First-principles data

crystal; symmetry; system; theory; remark; largest screened d-shell local moment in the paramagnetic phase [μ_B]; maximum equal-time d-shell moment [μ_B]
orthorhombic CuGeO3; Pmma; Sb substituting for Ge, 25% Sb; PBEsol+DMFT; not the ground state; 0.879; 0.955